Simulation summary

r2SCAN with spin–orbit coupling gives monoclinic K2HgSe2 in C2/m, no. 12 a valence spin splitting of 0.00 meV, a valence spin splitting coefficient α of 0.00 eV Å, a conduction spin splitting of 0.00 meV and a conduction spin splitting coefficient α of 0.00 eV Å. r2SCAN+rVV10 gives tetragonal Fe4Te3S in P4mm, no. 99 a volume of 23.3 Å³/atom. r2SCAN+U gives monoclinic KCe(SO4)2·H2O in P2_1/c, no. 14 a bulk over shear modulus of 2.03, a longitudinal sound speed of 4.20 km/s, a transverse sound speed of 2.29 km/s, a mean sound speed of 2.55 km/s, a Debye temperature of 322 K and a minimum lattice thermal conductivity of 0.88 W/(m K). r2SCAN+rVV10 predicts that monoclinic C7H5MgNO5 in P2_1/c, no. 14 has a mean Bader basin volume (N) of 13.3 Å³, a mean Bader basin volume (H) of 4.2 Å³, a mean Bader basin volume (Mg) of 4.7 Å³, a mean Bader basin volume (C) of 8.4 Å³ and a mean Bader basin volume (O) of 16.8 Å³. DFT (r2SCAN) gives tetragonal Ti2FeAl2 in I4_1/amd, no. 141 a permittivity at 633 nm (ε1) of 0.28 and a permittivity at 633 nm (ε2) of 27. r2SCAN+rVV10 predicts that monoclinic C8H8N4O2S in Cc, no. 9 has a nearest neighbours (H–N) of 1.05 Å, a nearest neighbours (C–H) of 1.08 Å, a nearest neighbours (N–N) of 1.29 Å, a nearest neighbours (C–N) of 1.33 Å, a nearest neighbours (C–C) of 1.39 Å and a nearest neighbours (O–S) of 1.45 Å. r2SCAN+U predicts that trigonal Ac3Al2MoO9 in P-3m1, no. 164 has a mean Bader basin volume (Al) of 3.1 Å³, a mean Bader basin volume (Ac) of 19.6 Å³, a mean Bader basin volume (Mo) of 11.0 Å³ and a mean Bader basin volume (O) of 12.0 Å³. DFT (r2SCAN) predicts that tetragonal YB2C2 in P4/mbm, no. 127 has an electrons per atom (filled shells, Y 4d) of 1.8, a band centre from the Fermi level (filled shells, Y 4d) of -4.63 eV, an electrons per atom (filled shells, B 2p) of 2.3, an electrons per atom (filled shells, C 2p) of 3.4 and a band centre from the Fermi level (filled shells, C 2p) of -5.59 eV.